Computed values

* wurtzite zinc oxide (space group P63mc), pair made of a nitrogen dopant on an oxygen site and a sulfur dopant on an oxygen site, charge +2, spin 1/2, about C1 symmetry, nucleus: Zn with 2 O at 1.85 to 1.86 Å, 1 N at 2.07 Å and 1 S at 2.38 Å, 2.07 Å from the atom with the most spin: r2SCAN on HSE06 geometries (remark: the isotropic part lacks core polarization) a_iso(⁶⁷Zn) -7.17 MHz, ⁶⁷Zn anisotropic hyperfine constant b (A∥ = a + 2b) 5.55 MHz
* Hf diffusion along the Σ11 (113)[1-10] symmetric tilt grain boundary in fcc Cu: r2SCAN (remark: this method missed its lab check) migration energy of the Hf–vacancy pair on Cu sites along [1-10] 1.27 eV, migration energy of the Hf–vacancy pair on Cu sites along [33-2] 1.50 eV
* reaction Hf(MeCp)2* → Hf(cyclo[C(CH2)CHCHCHCH])(MeCp)* + H* on Si-terminated HfSi(210) (axes b < c < a): harmonic transition-state theory on rev-vdW-DF2 (remark: this method missed its lab check on barriers; the barrier may be too low, as DFT didn't follow the whole path) log10(k1/s⁻¹), forward step, T = 200 °C 3.1, log10(k1/s⁻¹), forward step, T = 300 °C 4.9, log10(k1/s⁻¹), forward step, T = 400 °C 6.1
* clean Ir(111), band of the symmetric Ir-Si stretch of SiH bonded to three Ir (mixed with the bend of IrH bonded to 9 Ir and Si; 2 modes per cell) at the reacting site after the step SiH2Cl* → SiH2* + Cl* (earlier: SiH2Cl2 dissociates at its bond to Cl), 1.0 nm² cell: PBEsol (remark: not checked against measurements; one H had left the Si atom beforehand, which the equation doesn't show; the product may have lower forms) IIR per cell (E ⊥ surface) 3.5 km/mol
* metal-ferroelectric-metal stack of (111)-oriented Pca2_1 Hf0.5Zr0.5O2 and Ir(111) electrodes at zero bias, 6 cation planes thick, ordered alloy, fcc Ir strained to fit the film, abrupt single-domain model, polarization counted from cubic fluorite, with 1/2 O removed for each outermost cation at its top interface, polarized away from the top interface: r2SCAN+rVV10 (remark: the same calculation in HSE06 missed its lab check) electron Schottky barrier height with polarization pointing away from the interface 1.99 eV, electron Schottky barrier height with polarization pointing toward the interface 2.27 eV, hole barrier height for polarization directed away from the interface 2.58 eV, Schottky barrier for holes ΦBp (P toward the contact) 2.30 eV
* hexagonal lanthanum oxide (space group P-3m1), pair made of a fluorine dopant on an oxygen site and a germanium dopant on a lanthanum site, charge 0, on the O site with 4 La at 2.37 to 2.45 Å, atom: Ge with 3 O at 1.91 to 2.06 Å, part of the defect: r2SCAN ΔSCF (remark: such values missed their lab check) Ge 2p core-level binding energy shift relative to substitutional Ge on the La site in charge state +1 -1.24 eV, Ge 2p BE shift due to initial-state effects, relative to the Ge-on-La defect at q = +1 -1.01 eV, final-state component of the Ge 2p CLS (vs. Ge_La with q = +1) -0.23 eV
* surface reaction CH2CCHCCH2(ads) → CH2CCCCH2(ads) + H(ads) on ScSi(010) with mixed Sc/Si termination (c < a < b): harmonic transition-state theory on optB88-vdW//rev-vdW-DF2 (remark: the same calculation in rev-vdW-DF2 missed its lab check on barriers) log10(k1/s⁻¹), forward step, T = 200 °C 0.5, log10(k1/s⁻¹), forward step, T = 300 °C 2.8, log10(k1/s⁻¹), forward step, T = 400 °C 4.4, log10 of the reverse rate coefficient in s⁻¹ per surface site at 300 °C, for unit coverages of the reacting species 1.7
* GeSe glass, reaction Ge-Ge + HCl → Ge-Cl + H-Ge of one molecule with one Ge-Ge bond, at one 2.6 Å bond picked for a low transition state, with the attacked Ge bonded to 3 Se and 1 Ge, and the leaving Ge to 2 Se and 1 Ge at angles of 92° and 93° to the bond: transition-state theory on r2SCAN+rVV10 (remark: not checked against measurements; a learned potential made the glass; the highest of 2 saddles; the attacked bond doesn't fully break; no tunnelling or back reaction) log10(A/s⁻¹) at 900 °C (ZPE term included in A) 13.1
* MoI4 on N(CH3)2-covered, Si-terminated Mo3Si(110) (N(CH3)2 coverage 3.7 nm⁻²), 1.35 nm² cell: rev-vdW-DF2 (remark: the layer rearranges into a higher form than its reference, and a lower one may exist; the search may have missed a lower arrangement of the layer) shortest Mo–Si bond length between adsorbate and surface 2.63 Å, shortest adsorbate-surface Mo-Mo bond length 2.68 Å, shortest I–Si bond length between adsorbate and surface 2.86 Å, shortest I–Mo bond length between adsorbate and surface 2.85 Å, longest Mo-I bond length in the adsorbate 2.91 Å
* C (space group Fd-3m), Pt on C's site, net spin 2 μB at charge 0 and 3 μB at charge -1, in a metastable form at charge 0: r2SCAN (remark: such values missed their lab check) energy released on relaxing charge state 0 from the equilibrium geometry of charge state -1 to its own 0.19 eV, Huang-Rhys parameter for charge state 0, from the relaxed geometry of charge state -1 5.1, effective phonon frequency ħΩ for charge state 0 in the 0/-1 configuration coordinate diagram 37 meV, energy released on relaxing charge state -1 from the equilibrium geometry of charge state 0 to its own 0.17 eV, Huang-Rhys parameter for charge state -1, from the relaxed geometry of charge state 0 5.0, effective phonon frequency ħΩ for charge state -1 in the 0/-1 configuration coordinate diagram 35 meV
* Y2Si2O7 glass, one Ar atom, at one cell's lowest site, centred 2.48 Å from the nearest atom of the undisturbed glass, closest contact Ar to O 2.78 Å, at rest: r2SCAN+rVV10 (remark: a learned potential made the glass) Bader topological charge of Ar -0.03 e, maximum displacement magnitude among the glass matrix atoms 0.36 Å, E_strain (glass) 0.18 eV
* Cl/Si(100)-(2×1) with Cl-Si-Si-Cl dimers, etch step (*Si)2(*SiCl)SiCl + ClF(g) → (*Si)2SiClF + *SiCl2 (ClF breaking the Si-Si dimer bond), 1.18 nm² cell: HSE06-D3(BJ)//r2SCAN+rVV10 (remark: not checked against measurements; the molecule's second half may instead land elsewhere or escape) energy of reaction (infinitely separated reactants to product) -3.60 eV
* isolated W adatom on Ta(110) whose top layer contains Au at a fraction of 1/4: transition-state theory on RPBE with r2SCAN+rVV10's prefactor (remark: not checked against measurements; the added element's arrangement is assumed) surface-diffusion hop rate per path, lowest-barrier direction, 25 °C 1.1e-11 s⁻¹, surface-diffusion hop rate per path, lowest-barrier direction, 100 °C 5.6e-07 s⁻¹, surface-diffusion hop rate per path, lowest-barrier direction, 250 °C 0.13 s⁻¹, surface-diffusion hop rate per path, lowest-barrier direction, 400 °C 120 s⁻¹
* •N≡Ga2Al dangling bond with an added F, near the interface of Si3N4 on polar-face Al0.25Ga0.75N, 1.0 Å into the Al0.25Ga0.75N from interface 2, the N face, (000-1), of Al0.25Ga0.75N against Si3N4: HSE06 (remark: one site in one model; the defect moves or rebonds away from this site; the site was built around H, so may be tight; a lower structure may be missing; the passivant doesn't stay bonded at the defect; a nearby site is lower; a lower state of another sort isn't counted; its depth differs with its charge; not checked against measurements) binding energy (BE) relative to gas-phase atomic F (EF − E_VBM = 0 in Al0.25Ga0.75N, positive means bound) 1.34 eV
* 4H-SiC(0001), with one H on each top Si atom, after replacing 9.2 H per nm² by Br, removal of one surface atom as SiBr4(g), 0.98 nm² cell: rev-vdW-DF2//r2SCAN+rVV10 (remark: not checked against measurements; a rebuilt layer, which a real surface needn't reach; an upper bound; on the hexagonally stacked one of this polytype's two terraces) minimum removal energy over the sites sampled, any ligands coming from the surface 4.17 eV
* Ga2O3 in the amorphous phase, Ga atom (bonded to 4 O; 3.19 Å from the defect) at interstitial H (charge -1; as a hydroxyl; nearest metals Ga at 2.5 Å, Ga at 2.6 Å, Ga at 2.9 Å, Ga at 3.2 Å and Ga at 3.2 Å): LAK on r2SCAN geometries (remark: such values missed their lab check; a learned potential made the glass; it may ionize in a larger cell; metals trap two of the electrons) ⁷¹Ga QCC (C_Q) -14.9 MHz
* α-cristobalite SiO2(101) with 4.9 single silanols per nm², band of the Si-O stretch of O bonded to Si and Zn (one mode per cell) at the reacting site after the step Zn-O-H* + Hf(NMe2)4 → Zn-O-Hf(NMe2)3* + HNMe2 (earlier: ZnMe2 binds at O-H and loses Me as CH4, then H2O replaces the grafted group's Me with OH, releasing CH4), 1.6 nm² cell: rev-vdW-DF2 (remark: not checked against measurements; the product may have lower forms) IIR per cell (E ⊥ surface) 210 km/mol
* beta-Si3N4 (space group P63/m), Hg on Si's site, charge +1, spin 3/2, about C1 symmetry, nucleus: N with 2 Si at 1.74 Å and 1 Hg at 2.13 Å, with the most spin: HSE06 (remark: the ground state is unsure) ¹⁴N isotropic hyperfine coupling constant 11.2 MHz, axial part b of the ¹⁴N hyperfine interaction (A∥ = a_iso + 2b) 11.6 MHz, ¹⁴N NQCC 3.98 MHz, EFG asymmetry (Vxx − Vyy)/Vzz 0.25, Voronoi atomic spin population ρ 0.794 electrons, l = 0 projected spin population in the atom's PAW sphere 0.022 electrons
* protonolysis reaction SnCl4 + (CH3)2NNH2 → Sn(CH3N(CH3)NH)Cl3 + HCl in the gas phase: PW6B95-D3(BJ)//ωB97X-D3(BJ) (remark: the same calculation in ωB97M-V missed its lab check on activation energies; the saddle lies below the separated products) Δ‡H at 298 K (singlet PES, referenced to separated reactants) 53.2 kJ mol⁻¹
* hafnon (hafnium silicate), silver dopant on a silicon site: r2SCAN (remark: the spin is unsure) Ag local moment for q = -2 (PAW sphere) 0.45 Bohr magnetons
* tetragonal ZrO2:Sc,Mo (P42/nmc, 12.5% Sc and 6.25% Mo relative to all cations), stress-free, one quasi-random Zr26Sc4Mo2O64 cell: PBEsol (remark: the same calculation in r2SCAN+rVV10 missed its lab check) total energy relative to the ferroelectric orthorhombic phase (Pca21) -4.3 meV per formula unit
* 7-cation-layer free-standing (0001) slab of hexagonal wurtzite AlN (P63mc), 2×2 cell, with 3 × (OH⁻ added on the positive face and H⁺ added on the negative face), doped with 1 Sc for Al per 33 Å² cell, dopants in the outermost cation layer at the polarization's negative face: PBEsol on r2SCAN+rVV10 geometries (remark: not checked against measurements) solution energy (taking up rock-salt ScN and giving off wurtzite AlN) 1.536 eV per Sc
* the reaction Si2Cl6* → SiCl2SiCl3* + Cl* on Si-terminated NiSi2(111) precovered with 5.2 CH2CHCH2 per nm², 1.15 nm² cell: harmonic transition-state theory on r2SCAN+rVV10//rev-vdW-DF2 (remark: the same calculation in rev-vdW-DF2 missed its lab check on clean surfaces' barriers; the layer has a lower arrangement that the search missed; the surface itself rearranges; the search may have missed a lower arrangement of the layer; the barrier may be too low, as DFT didn't follow the whole path; may be too fast, as any rise to the separated fragments isn't counted) decadic logarithm of the reactive sticking coefficient at 300 °C in the absence of blocking by the layer -20.1
* amorphous In-Ga-Zn-O (In:Ga:Zn = 1:1:4), Zn atom (neighbours O at 1.91 and 1.93 Å; H at 1.64 Å; nearest metal Zn at 2.57 Å; 1.64 Å from the defect) at an O vacancy with one H 2.9 Å away (charge -1; as H on metal; the missing O was bonded to 4 Zn; the metals nearest to the vacant site are Zn at 1.1 Å, Zn at 1.6 Å, Zn at 2.2 Å, Zn at 3.2 Å and Zn at 3.3 Å): r2SCAN (remark: not checked against measurements; a learned potential made the glass; metals trap two of the electrons, and in HSE06 such forms are almost never as stable as charge +1; includes a lasting rearrangement of the glass; without the cell's charged background, about 0.2 eV higher per unit of positive charge; with the core hole its sign may differ) initial-state zinc 1s core-electron binding energy minus its mean value in the film without defects 0.98 eV, initial-state contribution to the Zn 1s binding energy shift, referenced to the same atom with no defect present 1.15 eV
* HZO (space group Pc), pair made of a tungsten dopant on a hafnium site and the hydrogen interstitial, net spin 1 μB at charge 0 and 2 μB at charge -1, in a metastable form at charge -1: HISS (remark: this method missed its lab check) acceptor ionization energy (0/-) 4.84 eV, (0/-) CTL below the CBM 1.66 eV
* Ni at the Σ9 (114)[1-10] symmetric tilt boundary in face-centred cubic Rh, substituting for Rh, 0.82 solute atoms per nm²: LDA + Landauer transport (remark: the same calculation in r2SCAN missed its lab check on pure metals' clean boundaries; what a magnetic solute adds depends strongly on the functional; the functionals differ on the solute's moment; may not be converged; its magnetic state is unsure) spin-up resistance-area product 0.835 fΩ m², specific resistance of the spin-down channel 0.835 fΩ m²
* Pca2₁ Hf0.5Zr0.5O2 with 3.12% Sr on cation sites, compensated by vacancies on 1.56% of O sites, (001) film at +2% biaxial strain, one quasi-random Zr16Hf15SrO63 cell, uniform polarization reversal through the tetragonal structure: HSE06 on r2SCAN+rVV10 geometries (remark: the band's highest image may be no saddle; the tetragonal structure is no minimum here, so the path may pass by others) theoretical electronic band gap (at the transition state) 5.35 eV
* the reactant complex of the gas-phase ligand exchange WH2Cl3 + AlH3 → WH3Cl2 + AlH2Cl, doublet: ωB97X-D3(BJ) (remark: a structure keeps a stray imaginary mode) entropy relative to the separated reactants at 298 K and 1 bar -161.8 J/(mol K)
* ZnInGaO4 (space group R3m), Er on Zn's site, ordered model, charge +1, no free-carrier scattering, 1e20 defects/cm³: HSE06 (partly with r2SCAN force constants) + T-matrix and Boltzmann transport (remark: the same calculation in r2SCAN missed its lab check on dopants that give free carriers; the defect's scattering is probably a little low; the real, disordered material conducts heat much less well) mean defect-induced phonon scattering rate at 0.5 THz 0.045 ns⁻¹, mean defect-induced phonon scattering rate at 1 THz 0.93 ns⁻¹, mean defect-induced phonon scattering rate at 1.5 THz 12 ns⁻¹
* reactant complex of the gas-phase ligand exchange Sc(Me-amd)Cp2 + AlH3 → ScH(Me-amd)Cp + AlH2Cp, singlet; Me-amd: N,N'-dimethylacetamidinate: ωB97X-D3(BJ) d(Al–C) for the bond formed by the reaction 3.56 Å, MBO of the Al–C bond that forms in the reaction 0.00
* Al(CH3)3 adsorbed on Al-terminated θ-CuAl2(001) precovered with 2.2 Me-amd per nm², 1.83 nm² cell, Me-amd: N,N'-dimethylacetamidinate: optB88-vdW//rev-vdW-DF2 (remark: the same calculation in rev-vdW-DF2 missed its lab check on clean surfaces; the layer has a lower arrangement that the search missed; the clean surface's cell may differ in width) ΔΔE_ads vs. clean surface (positive = weaker binding) -0.29 eV
* HfF4(100) with a single extra HfF4 formula unit, reaction Hf* + 4 F* + 2 H(Me2amd)(g) → HfF2(Me2amd)2(g) + 2 HF(g) (Me2amd = N,N'-dimethylacetamidinate) at the added Hf atom (originally bonded to 6 F), 1.52 nm² cell: r2SCAN+rVV10 (remark: this method missed its lab check on which materials etch) overall energy of reaction per atom etched 2.76 eV